Calculated properties

Calculations on an inhibitor layer of benzoic acid (bound by PhCOOH → C7H5O2* + ½ H2) on pristine Ru(0001) (1.57 nm² periodic slab model) with r2SCAN+rVV10 (remark: this method missed its lab check on layers' densities and losses) yield a saturation coverage (until sites run out or further molecules gain over 2.0 eV less than the first) of 1.9 molecules per nm². Calculations on CH$_{3}$CH$_{2}$CHC* dissociation to CH$_{3}$CHCHC* + H* on the RhAl(110) surface exposing both Al and Rh with harmonic transition-state theory on r2SCAN+rVV10//rev-vdW-DF2 (remark: the same calculation in rev-vdW-DF2 missed its lab check on barriers) yield a log10 of the forward rate constant in s⁻¹ (200 °C) of 5.2, a log10 of the forward rate constant in s⁻¹ (300 °C) of 6.4, a log10 of the forward rate constant in s⁻¹ (400 °C) of 7.4 and a log10 of the backward rate constant in s⁻¹ (300 °C, per site at unit coverages) of 6.5. Calculations on an inhibitor layer of methanethiol (bound by MeSH → CH3S* + ½ H2) on pristine Mo(110) (1.54 nm² periodic slab model) with optB88-vdW//r2SCAN+rVV10 (remark: r2SCAN+rVV10 missed its lab check on layers' densities and losses; its electronic state is in doubt) yield a reaction energy per added molecule (from 5.2 to 6.5 per nm²) of -1.69 eV, a reaction energy per added molecule (from 6.5 to 7.2 per nm²) of -1.25 eV, a reaction energy per added molecule (from 7.2 to 7.8 per nm²) of -1.07 eV and a reaction energy per added molecule (from 7.8 to 8.5 per nm²) of 0.11 eV. Calculations on a germanium dangling bond with three silicon neighbors near the interface between SiO$_{2}$ and relaxed Si$_{0.75}$Ge$_{0.25}$(001) (z = 0.6 Å into Si$_{0.75}$Ge$_{0.25}$, with z = 0 at interface 2) with HSE06 hybrid DFT (remark: one site in one model; this method failed its lab check on Si and SiC) yield an effective correlation energy U (charge 0) of 0.93 eV. With r2SCAN+rVV10 with HSE06 band edges, we obtain for Se-site H in 2H-MoSe$_{2}$ (chemical potentials referenced to the elemental phases) (remark: not checked against measurements) a formation energy with Fermi level in mid gap of 2.55 eV and a most stable charge with Fermi level in mid gap of 0.00 e. Calculations on the recoil ejection of Cl from the surface of chlorinated monoclinic HfO2(-111), with 2.3 terminal Cl and 6.9 bridging Cl per nm² (single trajectory, Cl bonded to 2 Hf atoms of the slab and 0.69 Å lower than the highest atom, given 6.276 eV of kinetic energy along the outward normal, 1.31 nm² supercell, T = 0 K) with r2SCAN molecular dynamics yield a kinetic energy of the Cl along the normal (at 98.29 fs) of 0.96 eV. Calculations on the aqueous cleavage of the Si-N bond of Si(NHSiH3)2(OH)-NHSiH3 (a cluster model of silicon nitride) by HF with acetic acid (3 further explicit waters, etchant at 1 mol/L, its parts already together, associative path) with r2SCAN-D4/SMD//B3LYP-D4 (remark: this method missed its lab check; the change with temperature is unreliable; ωB97M-V's Si-N barriers are far below those from measured etch rates) yield a log10 of the Eyring rate per bond in s⁻¹ (80 °C, 1 mol/L of preassociated etchant) of 6.4. Calculations on substitutional F at the O site in a-InGaZnO with In:Ga:Zn = 2:3:1 (on the oxygen site formerly bound to gallium at 1.91 Å, zinc at 1.95 and 1.98 Å and indium at 2.20 Å, Fermi energy at the conduction band edge, with respect to ½F$_{2}$ and ½O$_{2}$) with r2SCAN meta-GGA (remark: a learned potential made the glass; not checked against measurements; one site in one model; a lower form of another sort isn't counted) yield a formation energy (charge +1) of -0.05 eV. With ωB97M-V/C-PCM//B3LYP-D4, we obtain for the aqueous reaction SiH2F(GeH3) + H2O → SiHF(OH)(GeH3) + H2 (undissociated molecules at 1 mol/L in pure water, no explicit solvent) (remark: checked against only a few measurements) a Gibbs energy of reaction at 25 °C of -89.7 kJ/mol. With r2SCAN with semicore states, we obtain for an O atom (bonded to 3 In at 2.06 to 2.23 Å) in non-crystalline In$_{2}$O$_{3}$ (undefected host, quenched structure no. 3) (remark: such values missed their lab check; a learned potential made the glass; the sign means little, as η is near 1) a quadrupole coupling C_Q of ¹⁷O of 1.86 MHz. Calculations on the Ta-N bond-breaking reaction in wet etching of an oxidized tantalum nitride surface (modeled as the cluster TaO(OH)$_{2}$-NHTaO(OH)$_{2}$) by aqueous H$_{3}$PO$_{4}$ (3 additional explicit H₂O, etchant at 1 mol L⁻¹, path starting with binding of the new group at the metal center) with PBE0-D3(BJ)/SMD//B3LYP-D4 (remark: this method missed its lab check; the change with temperature is unreliable; the metal has fewer neighbors than in many solids, so may react far more easily than its film; the metal may hold too few waters; ωB97M-V's barriers on metals are below measured ones; forms with a further bridge, which can be much lower, were left out) yield a log10 of the Eyring rate per bond in s⁻¹ (80 °C, 1 mol/L of etchant) of 3.9 and a log10 of the Eyring rate per bond in s⁻¹ (160 °C, 1 mol/L of etchant) of 5.7. Calculations on a surface O atom (bonded to Si, and to B of the adsorbate; 0.3 Å below the adsorbate-free surface's top heavy atom) beside the adsorbed product of the step O-BCl2* + NH3 → O-BCl(NH2)* + HCl (earlier: BCl3 binds at O-H and loses Cl as HCl) on SiO$_{2}$(101) (α-cristobalite, single SiOH: 4.9 nm⁻²) (adsorbate coverage of 0.61 per nm²) with HSE06 ΔSCF on r2SCAN+rVV10 geometries (remark: its lab check passed, but had no case like this; the product may have lower forms) yield a core-level O 1s binding energy (from the vacuum level of the adsorbate-free surface, calibrated to one measured line) of 538.35 eV and a core-level O 1s binding-energy shift (relative to the substrate's own line) of 0.39 eV.